Calculated properties

| Compound | System | Functional | Remark | Intensity-weighted average harmonic wavenumber [1/cm] | Harmonic vibrational frequency upon H-to-D isotopic substitution [1/cm] |
|---|---|---|---|---|---|
| α-cristobalite SiO2(101) with 4.9 single silanols per nm² | band of the Si-O stretch of OH bonded to Si (mixed with the bend of OH bonded to Si; motion of the slab's own bonds; the lower in wavenumber of 2 such; 3 modes per cell) at the reacting site before the step O-SiMe3* + [AlMe2(OiPr)]2 → O-Al2Me3(OiPr)2* + SiMe4 (earlier: SiMe3(NMe2) binds at O-H and loses NMe2 as HNMe2), 1.6 nm² cell | r²SCAN+rVV10 | such values missed their lab check in r2SCAN+rVV10 | 910 | 768 |